Calculated properties

At the r²SCAN level, the 99Ru Mössbauer effect in Y3RuRh2 in Cmmm shows a ruthenium isomer shift referenced to metallic ruthenium of -0.19 mm/s and an eQV_zz(Ru) of 0.06 mm/s.

At the r²SCAN level, the 99Ru Mössbauer effect in Sc4Ru2CuGa in R-3m shows a ruthenium isomer shift referenced to metallic ruthenium of 0.10 mm/s and an eQV_zz(Ru) of 0.00 mm/s.

At the r²SCAN level, the 99Ru Mössbauer spectrum of MgRuGe in Pnma shows a ruthenium isomer shift referenced to metallic ruthenium of -0.39 mm/s, an eQV_zz(Ru) of -0.60 mm/s, a V_zz at the Ru nucleus of -7.73 ×10²¹ V/m² and an asymmetry parameter η of the Ru EFG tensor of 0.25.

At the r²SCAN level, the 99Ru Mössbauer effect in Ce4RuPt3 in Pmm2 shows a ruthenium isomer shift referenced to metallic ruthenium of -0.17 mm/s, an eQV_zz(Ru) of 0.72 mm/s, a V_zz at the Ru nucleus of 9.32 ×10²¹ V/m² and an asymmetry parameter η of the Ru EFG tensor of 0.81.

According to r²SCAN, the 99Ru Mössbauer spectrum of HfTiRu in Imma has a ruthenium isomer shift referenced to metallic ruthenium of 0.19 mm/s, an eQV_zz(Ru) of -0.85 mm/s, a V_zz at the Ru nucleus of -11.0 ×10²¹ V/m² and an asymmetry parameter η of the Ru EFG tensor of 0.05.

According to r²SCAN, the 99Ru Mössbauer effect in Mn6RuIr in P4/m has a ruthenium isomer shift referenced to metallic ruthenium of -0.12 mm/s, an eQV_zz(Ru) of -0.02 mm/s, a V_zz at the Ru nucleus of -0.24 ×10²¹ V/m² and an asymmetry parameter η of the Ru EFG tensor of 0.00.

According to r2SCAN+rVV10, the 99Ru Mössbauer spectrum of Y4RuSe2 in Cmcm has a ruthenium isomer shift referenced to metallic ruthenium of 0.09 mm/s, an eQV_zz(Ru) of -0.90 mm/s, a V_zz at the Ru nucleus of -11.6 ×10²¹ V/m² and an asymmetry parameter η of the Ru EFG tensor of 0.02.

According to r²SCAN, the 99Ru Mössbauer spectrum of Sc3Ru in Cmcm has a ruthenium isomer shift referenced to metallic ruthenium of 0.29 mm/s, an eQV_zz(Ru) of 0.32 mm/s, a V_zz at the Ru nucleus of 4.14 ×10²¹ V/m² and an asymmetry parameter η of the Ru EFG tensor of 0.41.

At the r²SCAN level, the 99Ru Mössbauer effect in RuB in P6_3/mmc shows a ruthenium isomer shift referenced to metallic ruthenium of -0.23 mm/s, an eQV_zz(Ru) of -0.45 mm/s, a V_zz at the Ru nucleus of -5.81 ×10²¹ V/m² and an asymmetry parameter η of the Ru EFG tensor of 0.00.

According to r²SCAN, the 99Ru Mössbauer effect in Ta3Nb2Ru in Imma has a ruthenium isomer shift referenced to metallic ruthenium of 0.00 mm/s, an eQV_zz(Ru) of -0.31 mm/s, a V_zz at the Ru nucleus of -3.99 ×10²¹ V/m² and an asymmetry parameter η of the Ru EFG tensor of 0.11.

At the r²SCAN level, the 99Ru Mössbauer effect in Sr3Ru(CN)3 in P6_3/m shows a ruthenium isomer shift referenced to metallic ruthenium of -0.07 mm/s, an eQV_zz(Ru) of 1.87 mm/s, a V_zz at the Ru nucleus of 24.1 ×10²¹ V/m² and an asymmetry parameter η of the Ru EFG tensor of 0.00.

According to r²SCAN, the 99Ru Mössbauer spectrum of Y2RuAuC in P4/mmm has a ruthenium isomer shift referenced to metallic ruthenium of 0.00 mm/s, an eQV_zz(Ru) of -2.31 mm/s, a V_zz at the Ru nucleus of -29.8 ×10²¹ V/m² and an asymmetry parameter η of the Ru EFG tensor of 0.00.

According to r²SCAN, the 99Ru Mössbauer effect in Sc4RuPd3 in P4/mmm has a ruthenium isomer shift referenced to metallic ruthenium of -0.06 mm/s, an eQV_zz(Ru) of 0.45 mm/s, a V_zz at the Ru nucleus of 5.83 ×10²¹ V/m² and an asymmetry parameter η of the Ru EFG tensor of 0.00.

At the r²SCAN level, the 99Ru Mössbauer effect in V3RuRh4 in Amm2 shows a ruthenium isomer shift referenced to metallic ruthenium of 0.02 mm/s, an eQV_zz(Ru) of -0.19 mm/s, a V_zz at the Ru nucleus of -2.48 ×10²¹ V/m² and an asymmetry parameter η of the Ru EFG tensor of 0.45.

According to r²SCAN, the 99Ru Mössbauer effect in La3Mg3Ru2 in C2/m has a ruthenium isomer shift referenced to metallic ruthenium of -0.35 mm/s, an eQV_zz(Ru) of 1.11 mm/s, a V_zz at the Ru nucleus of 14.3 ×10²¹ V/m² and an asymmetry parameter η of the Ru EFG tensor of 0.95.

At the r²SCAN level, the 99Ru Mössbauer effect in TiRuRhPt in Pmmm shows a ruthenium isomer shift referenced to metallic ruthenium of -0.13 mm/s, an eQV_zz(Ru) of -0.18 mm/s, a V_zz at the Ru nucleus of -2.34 ×10²¹ V/m² and an asymmetry parameter η of the Ru EFG tensor of 0.92.